DFT results

chalcopyrite AuInSe2
functional: DFT (r2SCAN)
remark: without LO-TO splitting
highest phonon wavenumber at q = 0 (without LO–TO splitting): 203 cm-1

In3GaP4 [Amm2], +2.25% biaxial strain in the (001) plane
functional: DFT (r2SCAN)
remark: without LO-TO splitting
highest phonon wavenumber at q = 0 (without LO–TO splitting): 337 cm-1

LuCuP2 [P4/nmm]
functional: hybrid DFT (HSE06)
remark: without LO-TO splitting
highest phonon wavenumber at q = 0 (without LO–TO splitting): 312 cm-1

Co2Pt7 [Fmmm]
functional: PET-OMat-S (machine-learned potential)
remark: without LO-TO splitting
highest phonon wavenumber at q = 0 (without LO–TO splitting): 207 cm-1

FePt2Mn [Pmmm]
functional: DFT (PBEsol)
remark: not the ground state; without LO-TO splitting
highest phonon wavenumber at q = 0 (without LO–TO splitting): 251 cm-1

Ni8N [P4_2/mnm]
functional: DFT (r2SCAN)
remark: doubtful; without LO-TO splitting
highest phonon wavenumber at q = 0 (without LO–TO splitting): 613 cm-1

MnNi12Ag3 [P4/mmm]
functional: PET-OMat-S (machine-learned potential)
remark: without LO-TO splitting
highest phonon wavenumber at q = 0 (without LO–TO splitting): 271 cm-1

TaRh [P2_1/m]
functional: hybrid DFT (HSE06)
remark: without LO-TO splitting
highest phonon wavenumber at q = 0 (without LO–TO splitting): 213 cm-1

Cd3In [Pm-3m], +0.8% biaxial strain in the (001) plane
functional: DFT (PBEsol)
remark: without LO-TO splitting
highest phonon wavenumber at q = 0 (without LO–TO splitting): 122 cm-1

Ag2UO4 [Cmmm]
functional: MACE-MPA-0 (machine-learned potential)
remark: without LO-TO splitting
highest phonon wavenumber at q = 0 (without LO–TO splitting): 548 cm-1

Fe3Au5CoNi [Pm]
functional: EAM (force field)
remark: without LO-TO splitting
highest phonon wavenumber at q = 0 (without LO–TO splitting): 204 cm-1

TiVCu [Cmmm]
functional: DFT (r2SCAN)
remark: without LO-TO splitting
highest phonon wavenumber at q = 0 (without LO–TO splitting): 327 cm-1

Sc2VAsO8 [Amm2]
functional: SevenNet-0 (machine-learned potential)
remark: without LO-TO splitting
highest phonon wavenumber at q = 0 (without LO–TO splitting): 897 cm-1

HfNbGaC [P-6m2]
functional: PET-OMat-S (machine-learned potential)
remark: without LO-TO splitting
highest phonon wavenumber at q = 0 (without LO–TO splitting): 633 cm-1

Pb2SO [Pmma]
functional: MACE-MPA-0 (machine-learned potential)
remark: without LO-TO splitting
highest phonon wavenumber at q = 0 (without LO–TO splitting): 278 cm-1

Ti3TaCo4Al4 [Pmm2]
functional: PET-OMat-S (machine-learned potential)
remark: without LO-TO splitting
highest phonon wavenumber at q = 0 (without LO–TO splitting): 405 cm-1